Within optB86b-vdW, Pt$_{5}$In (space group P$\bar{6}$2m) is found to have a density of states N(E) averaged over approximately E$_{F}$ ± 0.2 eV of 1.112 states/eV per atom.